DFT results

Q: What does optB88-vdW give for the (11-20) surface of TiIrGe in P-6m2 (6.4 Å film) (remark: doubtful: it includes the strain energy of another functional's geometry)?
A: The surface energy per unit area is 2.00 J/m².

Task: estimate the r²SCAN result for the neutral point defect Va_Cr in ZnIr2Cr in P4/mmm, #123 (periodic cell with 32 atoms).
Answer: average outward movement of the atoms coordinating the defect site -0.032 Å and largest atomic shift in the host crystal 0.074 Å

Task: estimate the rVV10 result for a sheet of ZrMoSe4 in Cm (1 layer).
Answer: energy of cleavage 0.45 J/m²

Task: estimate the r²SCAN result for the (10-10) Ga2RhSr6 surface in P-62m, #189 (7.6 Å thick).
Answer: surface energy per unit area 0.52 J/m²

Q: What does LDA give for Cd5OS4 in I-4m2, #119 (remark: doubtful: it includes the strain energy of another functional's geometry)?
A: The ΔE_f is -0.72 eV per atom.

Task: estimate the HSE06 result for the (010) surface of Zr6IrCu5 in Cmmm (6.8 Å film).
Answer: workfunction 3.66 eV

Task: estimate the TM result for the point defect Sn_Mg in Al4YMg in P-3m1, #164 (1/6 substitution).
Answer: DOS within ~0.4 eV of E_F 0.455 states/eV per atom

Q: What does PBEsol give for the (0 0 1) Ni6PdCo2 surface in C2/m, #12 (14.2 Å thick)?
A: The surface energy per unit area is 2.92 J/m².

Task: estimate the r2SCAN+D3(BJ) result for the point defect Pb_Sn in TaSnTiSe6 in P3m1, #156 (1/4 substitution).
Answer: lattice parameter a 3.637 Å, length of lattice vector c 18.49 Å, mean dopant-site bond length (CN = 6) 2.737 Å and relative change in mean atomic volume 0.603 %

Q: What does r2SCAN+D3(BJ) give for the (0 0 1) Al2GaInO6 surface in C2/c, #15 (7.8 Å thick)?
A: The electron affinity χ is 4.99 eV.

Task: estimate the HSE06 result for the point defect Ru_Ga in GaTi2N MAX phase (1/8 substitution).
Answer: DOS within ~0.4 eV of E_F 0.291 states/eV per atom

Q: What does HSE06 give for AuIrHf4 in P4/mmm, #123?
A: The DOS within ~0.2 eV of E_F is 0.358 states/eV per atom.

Task: estimate the LDA result for InTi3 in P4/mmm, #123.
Answer: DOS within ~0.4 eV of E_F 1.522 states/eV per atom

Q: What does r²SCAN give for the point defect As_Bi in Ba2SrNBi in P2/m, #10 (1/6 substitution)?
A: The computed HOMO-LUMO gap is 0.000 eV.

Q: What does HLE17 give for HgMgSi2P4 in I-4, #82 (remark: doubtful)?
A: The reciprocal of the direction-averaged inverse hole effective mass is 0.421 mₑ.

Q: What does HSE06 give for the (10-10) RhTiAs surface in P-62m, #189 (11.1 Å thick)?
A: The workfunction is 3.87 eV.

Task: estimate the PBEsol result for the (1 0 0) PtSbAs surface in P2_1/c, #14 (12.5 Å thick).
Answer: DOS within ~0.2 eV of E_F 0.304 states/eV per atom

Q: What does PBEsol+DMFT give for Fe5AlV2 in C222, #21?
A: The largest lasting magnetic moment of any d shell in the paramagnetic regime is 1.584 μ_B and the largest instantaneous d-shell moment m_inst is 2.267 μ_B.

Task: estimate the HSE06 result for the (0 0 1) In2PtCa8 surface in C2/m, #12 (20.2 Å thick).
Answer: DOS within ~0.2 eV of E_F 0.695 states/eV per atom

Q: What does HSE06 give for the (0 0 1) Sn3HgSbAs surface in P2_1/m, #11 (8.9 Å thick)?
A: The computed E_g is 0.00 eV.

Q: What does SG4 give for the point defect La_Lu (7-fold site) in TaLu3O7 in C222_1, #20 (1/12 substitution) (remark: doubtful: it includes the strain energy of another functional's geometry)?
A: The substitutional energy is 0.22 eV.

Task: estimate the r²SCAN result for the (100) surface of CdHg4Te5 in Imm2 (9.2 Å film) (remark: doubtful: the cells may differ in a second way, such as a distortion that only some of them made, so their differences needn't come from the stated change).
Answer: electron affinity χ 4.13 eV

Q: What does PBEsol give for the (11-20) surface of Al4P2AsSb in P3m1 (6.0 Å film)?
A: The electron affinity χ is 4.57 eV.

Task: estimate the PET-OMat-S (machine-learned potential) result for the point defect Hf_Ti in Al8PdTi2 in P4/mmm, #123 (1/8 substitution).
Answer: substitutional energy -0.06 eV